First-principles data

Within HSE06, a H$_{\mathrm{i}}$ center in Sn(IO$_{3}$)$_{4}$ (P-1, No. 2) is found to have an E(+/-) - E$_{VBM}$ of 2.85 eV and an E$_{CBM}$ - E(+/-) of 1.36 eV.

The (H$_{\mathrm{i}}$ + Y$_{\mathrm{Ge}}$) complex in hexagonal GeO$_{2}$ was studied in r2SCAN, where its E(+/0) - E$_{VBM}$ equals 0.44 eV.

Zn on Sn's site in rutile SnO2 (P42/mnm) was studied in HSE06 (remark: the host may rearrange around Zn_Sn(+2)), where its E(2+/+) - E$_{VBM}$ equals 0.02 eV and its E$_{CBM}$ - E(2+/+) equals 2.83 eV.

Within HSE06, a N$_{\mathrm{S}}$ center in ordered ZnTe$_{0.8}$S$_{0.2}$ (Imm2, No. 44) is found to have an E(0/-) - E$_{VBM}$ of 0.05 eV and an E$_{CBM}$ - E(0/-) of 1.92 eV.

Within r2SCAN, F on C's site next to interstitial F in 4H-SiC (P63mc) (remark: at or just beyond a band edge in HSE06) is found to have an E(0/-) - E$_{VBM}$ of 2.72 eV.

A Ti$_{\mathrm{Al}}$ center in hexagonal tungsten bronze-type AlF$_{3}$ (on the 8d position, fractional coordinates 0.25, 0.25, 0) was studied in r²SCAN with HSE06 band edges, where its E(+/0) - E$_{VBM}$ equals 5.22 eV, its E$_{CBM}$ - E(+/0) equals 5.03 eV, its E(0/-) - E$_{VBM}$ equals 8.76 eV and its E$_{CBM}$ - E(0/-) equals 1.50 eV.

Within DD-RSH-CAM, N on O's site in Sr3CaHf4O12 (Pm) (site 2c at 0.71 0.29 0.69) (remark: further charges may be stable) is found to have an E(3+/2+) - E$_{VBM}$ of 2.38 eV, an E$_{CBM}$ - E(3+/2+) of 4.92 eV, an E(2+/0) - E$_{VBM}$ of 2.75 eV, an E$_{CBM}$ - E(2+/0) of 4.55 eV, an E(0/-) - E$_{VBM}$ of 3.30 eV and an E$_{CBM}$ - E(0/-) of 4.00 eV.

Within r²SCAN with HSE06 band edges, interstitial Cu in cristobalite-type BPO4 (I-4) (remark: further charges may be stable) is found to have an E(2+/+) - E$_{VBM}$ of 2.06 eV, an E$_{CBM}$ - E(2+/+) of 7.45 eV, an E(+/-) - E$_{VBM}$ of 7.00 eV and an E$_{CBM}$ - E(+/-) of 2.51 eV.

A H$_{\mathrm{i}}$ center in beta-Mg$_{2}$V$_{2}$O$_{7}$ was studied in r²SCAN with HSE06 band edges (remark: further charges may be stable), where its E(+/0) - E$_{VBM}$ equals 2.88 eV and its E$_{CBM}$ - E(+/0) equals 1.44 eV.

Si vacancy in Al4SiO8 (C2/m) was studied in r²SCAN with HSE06 band edges (remark: further charges may be stable), where its E(3-/4-) - E$_{VBM}$ equals 4.34 eV and its E$_{CBM}$ - E(3-/4-) equals 2.29 eV.

A Si$_{\mathrm{Ga}}$ center in ordered CuIn$_{0.5}$Ga$_{0.5}$S$_{2}$ (I-4, No. 82) was studied in r²SCAN with HSE06 band edges, where its E(+/0) - E$_{VBM}$ equals 1.65 eV and its E$_{CBM}$ - E(+/0) equals 0.02 eV.

Mn on In's site in Na3Tm2InSe6 (C2/m) was studied in r²SCAN+rVV10 with HSE06 band edges (remark: 4f levels left out), where its E(+/0) - E$_{VBM}$ equals 0.56 eV and its E$_{CBM}$ - E(+/0) equals 1.64 eV.